Compound	Space group	System	Method	Remark	Result
diamond cubic Si	Fd-3m	Ge on Si's site next to Se on Si's site, net spin 0 μB at charge +2 and 1 μB at charge +1	HSE06	such energies were too low in their lab check	classical (Franck-Condon) emission energy for radiative electron capture at charge +2 0.55 eV; vertical photoionization energy for electron emission from charge state +1 0.60 eV; vertical PL energy, valence band hole captured by the defect at q = +1 0.53 eV; optical ionization energy (vertical) for hole detrapping from charge +2 0.59 eV
O vacancy with added 2 H near the interface of HfO2/SiO2 on Si(001)	-	0.1 Å into the amorphous SiO2 from interface 1, the upper (001) face of Si against SiO2	HISS	one site in one model; a metastable level in HSE06; the passivant doesn't stay bonded at the defect; the same calculation in HSE06 missed its lab check	thermodynamic transition level ε(+2/+1) relative to the Si valence band maximum 0.17 eV
HfZrO4 (hafnium zirconium oxide)	Pc, No. 7	La_Zr defect, net spin 1 μB at charge 0 and 0 μB at charge -1	DD-r2SCAN	the same atoms are lower as another defect	total mass-weighted distortion ΔQ (0/-1) 2.89 amu^½ Å; maximum atomic displacement between charge states 0 and -1 0.24 Å
Ta(CH3)3(NH3)Cl2* → Ta(CH3)3Cl2* + NH3* on the N-terminated ε-TaN(10-11) surface	-	-	rev-vdW-DF2	-	imaginary frequency of the transition state (magnitude, rigid slab) 70 cm⁻¹; q_Bader(ads) at the TS -0.73 e
lone Ta ad-atom directly on ZrN(100), with no layer in between	-	-	r2SCAN+rVV10	this method missed its lab check on metal adatoms; the program warned about an electronic state	Eb of the adatom relative to the free atom (negative = bound) -4.715 eV
Rh(CH2CHCH2)(CO)2 on Al/Rh-terminated RhAl(110) in the presence of preadsorbed C2H5 (4.0 × 10¹⁴ cm⁻²)	-	1.01 nm² cell	rev-vdW-DF2	the layer rearranges into a higher form than its reference, and a lower one may exist	Bader charge on the adsorbate (net) -0.69 e; change in work function due to adsorption -0.20 eV; highest-frequency harmonic mode of the adsorbate 3150 cm⁻¹
non-crystalline Ga-Zn oxide of metal composition Ga:Zn = 1:5	-	Zn atom (bonded to 4 O; 2.56 Å from the defect) at an O vacancy (charge 0; the missing O was bonded to 1 Ga and 3 Zn; nearest metals Ga at 1.6 Å, Zn at 1.7 Å, Zn at 2.6 Å, Zn at 2.8 Å and Ga at 3.2 Å)	HSE06 on r2SCAN geometries	such values missed their lab check; a learned potential made the glass	QCC C_Q for Zn-67 34.8 MHz
fluorinated rutile SnO2(110) (9.3 F/nm²)	-	reaction Sn(NH2)* + 3 F* → Sn vacancy + SnF3(NH2)(g) at a top Sn atom (originally bonded to 5 O and 1 F), 1.29 nm² cell	HSE06-D3(BJ)//r2SCAN+rVV10	not checked against measurements; a state may be metastable; sensitive to the slab's thickness	E_des(etch product) 5.73 eV
pristine molybdenum (110) substrate	-	surface Mo atom (bonded to 10 Mo, and to 2 Cl of the adsorbate; 0.1 Å above the adsorbate-free surface's top heavy atom) beside reacted WCl6 (split into Cl2W (on Mo) and 4 × Cl (on Mo)), coverage 0.89 per nm²	PBEsol ΔSCF on r2SCAN+rVV10 geometries	its lab check passed, but had no case like this; other products may be lower	Mo 3d5/2 binding energy (referenced to the Fermi level, calibrated to one measured line) 227.85 eV; Mo 3d5/2 core-level shift with respect to the substrate line -0.05 eV
monoclinic HfO2	P21/c	F on O's site next to Ti on Hf's site, charge +1, on the O site with 3 Hf at 2.04 to 2.14 Å	r2SCAN	such values missed their lab check, which had only other elements; the frozen core may make Hf's shifts 10 to 20% too large	initial-state Hf 4f core-level shift ΔEB with respect to the perfect crystal for the atom at 2.7 Å from the defect centre 0.42 eV; initial-state Hf 4f core-level shift ΔEB with respect to the perfect crystal for the atom at 3.2 Å from the defect centre 0.48 eV; initial-state Hf 4f core-level shift ΔEB with respect to the perfect crystal for the atom at 4.3 Å from the defect centre 0.08 eV
zinc-blende GaAs	F-43m, No. 216	(N_As + Sn_Ga) complex, charge -1, atom: Ga with 1 N at 1.93 Å and 3 As at 2.45 to 2.55 Å, 1.9 Å from the defect	PBEsol ΔSCF on r2SCAN geometries	such values missed their lab check, which had only other elements; one k-point can split like atoms by about 0.3 eV	Ga 2p binding energy shift with respect to the pristine bulk -0.24 eV
otherwise clean Si(001)-2×1, with one Ge atom in the nearest like top site that isn't bonded to the site	-	reaction SiH2Cl* → SiH2* + Cl* (decomposition of an adsorbed fragment; the group's Cl moves to a surface Si atom that is three or more bonds from its site, and its Si atom bonds to a surface Si atom that is two bonds from its site) at the two atoms of one dimer (Si-SiH2Cl and Si-Cl), 2.36 nm² cell	transition-state theory on RPBE//r2SCAN+rVV10	r2SCAN+rVV10 missed its lab check on barriers; a state with two lone dangling bonds may have a lower, spin-polarized form; the reference surface relaxed to a lower form	decadic logarithm of the kinetic constant for passing over the barrier, k in s⁻¹, at 400 °C 6.9; decadic logarithm of the kinetic constant for passing over the barrier, k in s⁻¹, at 600 °C 8.0; decadic logarithm of the kinetic constant for passing over the barrier, k in s⁻¹, at 800 °C 8.8; decadic logarithm of the kinetic constant for passing over the barrier, k in s⁻¹, at 1000 °C 9.3
perovskite BaZrO3 with 6 Zr replaced by Hf in a supercell of 8 formula units	-	one quasi-random cell, stress-free, space group Pmma	PBEsol	not checked against measurements; its symmetry isn't settled	lowest optical phonon frequency ω(Γ) for the 40-atom cell with no LO-TO correction 22 cm⁻¹; maximum optical phonon frequency at Γ (40-atom cell, LO–TO splitting neglected) 813 cm⁻¹
Ni-Al compound NiAl3	Pnma, No. 62	cementite-type structure, axes c < a < b, in tension along [100], other stresses relaxed	r2SCAN	-	volumetric strain at a tensile strain of 15% 6.3 %
monoclinic Ga2O3	-	(Al_Ga + Ge_Ga) complex, charge +1, on the Ga site with 6 O at 1.94 to 2.07 Å and the Ga site with 4 O at 1.84 to 1.87 Å	r2SCAN	-	O Bader charge (one atom, 3.0 Å from the defect center) -1.29 e; O Bader charge (one atom, 3.1 Å from the defect center) -1.30 e; O Bader charge (one atom, 3.6 Å from the defect center) -1.39 e; Ga Bader charge (one atom, 4.0 Å from the defect center) 2.00 e; Ga Bader charge (one atom, 4.1 Å from the defect center) 1.91 e; Ga Bader charge (one atom, 4.3 Å from the defect center) 2.00 e
VC	Fm-3m	interstitial O, most stable site, O takes a site of C and pushes that atom out, O next to 6 V and 1 C, host C displaced off the lattice sites, O taken from H2O with release of H2	r2SCAN	not checked against measurements; run without spin, though r2SCAN would give the crystal moments	energy of solution ΔE_sol (ZPE not included) 2.72 eV; ZPE-corrected solution energy 2.48 eV